Simulation summary

* bulk MgF2 (P42/mnm), etch reaction MgF2(s) + Hdmae(g) → MgF(dmae)(g) + HF(g) (dmae = 2-dimethylaminoethoxide): ωB97M-V//r2SCAN+rVV10 (remark: only r2SCAN+rVV10 has a lab check's verdict) overall energy of reaction per atom etched 4.02 eV
* fluorinated (110) surface of rutile SnO2 bearing 9.3 F atoms per nm², reaction Sn* + 4 F* + TMEDA(g) → Sn vacancy + SnF4(TMEDA)(g) (TMEDA = tetramethylethylenediamine) at a top Sn atom (originally bonded to 5 O and 1 F), 1.29 nm² supercell: ωB97M-V//r2SCAN+rVV10 (remark: not checked against measurements; sensitive to the slab's thickness) overall energy of reaction per atom etched 3.38 eV
* amorphous-phase GaF3, reaction Ga* + 3 F* + 2 Zn(C2H5)2(g) → Ga vacancy + GaF(C2H5)2(g) + 2 ZnF(C2H5)(g) at a top Ga atom (originally bonded to 5 F), 1.39 nm² supercell: HSE06-D3(BJ)//r2SCAN+rVV10 (remark: r2SCAN+rVV10 missed its lab check on which materials etch; one site of one small amorphous model) overall energy of reaction per atom etched 1.90 eV
* F-terminated m-ZrO2(-111) (18.0 F nm⁻²), reaction Zr* + 4 F* + 3 HCOOH(g) → Zr vacancy + ZrF(HCOO)3(g) + 3 HF(g) at a top Zr atom (originally bonded to 6 F; already out on the surface, 6.4 Å from its lattice site), for a reconstructed variant of the surface, lateral cell area 1.33 nm²: ωB97M-V//r2SCAN+rVV10 (remark: r2SCAN+rVV10 missed its lab check on which materials etch; the surface has many rebuilt forms, and lower ones may exist; the surface is metastable, as it has a lower form) overall energy of reaction per atom etched 2.99 eV
* bulk SnF4 (I4/mmm), etch reaction SnF4(s) + 4 H2O(g) → Sn(OH)4(g) + 4 HF(g): ωB97M-V//r2SCAN+rVV10 (remark: only r2SCAN+rVV10 has a lab check's verdict) overall energy of reaction per atom etched 3.01 eV
* NiF2(110), reaction Ni* + 2 F* + Ga(NMe2)3(g) → Ni vacancy + NiF(NMe2)(g) + GaF(NMe2)2(g) at a top Ni atom (originally bonded to 5 F), 1.20 nm² cell: RPBE//r2SCAN+rVV10 (remark: r2SCAN+rVV10 missed its lab check on which materials etch) overall energy of reaction per atom etched 1.88 eV
* bulk solid phase of LiF (Fm-3m), etch reaction LiF(s) + Hacnac(g) → Li(acnac)(g) + HF(g) (acnac = 4-iminopent-2-en-2-olate): HSE06-D3(BJ)//r2SCAN+rVV10 (remark: only r2SCAN+rVV10 has a lab check's verdict) overall energy of reaction per atom etched 2.77 eV
* adatom-bearing Co(0001), reaction Co* + 2 HCOOH(g) → Co(HCOO)2(g) + H2(g) at the added Co atom (originally bonded to 3 Co), 1.31 nm² supercell: RPBE//r2SCAN+rVV10 (remark: not checked against measurements; its electronic state is in doubt) overall energy of reaction per atom etched 0.79 eV
* α-AlF3(01-12) at its sixfold-coordinated site, reaction Al* + 3 F* + 3 HBr(g) → Al vacancy + AlBr3(g) + 3 HF(g) at a top Al atom (originally bonded to 6 F), 1.92 nm² supercell: r2SCAN+rVV10 (remark: this method missed its lab check on which materials etch) overall energy of reaction per atom etched 6.43 eV
* amorphous-phase ZrF4, reaction Zr* + 4 F* + 4 Hacac(g) → Zr vacancy + Zr(acac)4(g) + 4 HF(g) at a top Zr atom (originally bonded to 6 F), 1.39 nm² supercell: HSE06-D3(BJ)//r2SCAN+rVV10 (remark: r2SCAN+rVV10 missed its lab check on which materials etch; one site of one small amorphous model) overall energy of reaction per atom etched 2.91 eV
* bulk solid phase of LaCl3 (P63/m), etch reaction LaCl3(s) + CF3COOH(g) → LaCl2(CF3COO)(g) + HCl(g): rev-vdW-DF2//r2SCAN+rVV10 (remark: only r2SCAN+rVV10 has a lab check's verdict) overall energy of reaction per atom etched 2.92 eV
* InF3(01-12) surface, reaction In* + 3 F* + CH3CN(g) → In vacancy + InF3(CH3CN)(g) at a top In atom (originally bonded to 6 F), 1.17 nm² supercell: r2SCAN+rVV10 (remark: not checked against measurements) overall energy of reaction per atom etched 3.89 eV